DFT results

- Fe2Co2Pd3Ni (P2/m), -0.8% biaxial strain in the (001) plane: WC calculated electronic band gap 0.00 eV
- AsClCuIn (I212121), (001) biaxial strain, ε = +2.4%: DFT (PBEsol) strain energy 4.109 meV atom⁻¹, ⟨σ∥⟩ (tension positive) 1.208 GPa
- AsClTi (P3m1), (0001) biaxial strain, ε = +1%: GW (G0W0@PBE) calculated direct gap Eg,dir 1.441 eV
- Fe3Si (Pm-3m): DFT (PBE) (remark: without LO-TO splitting) highest optical phonon frequency at Γ 335 1/cm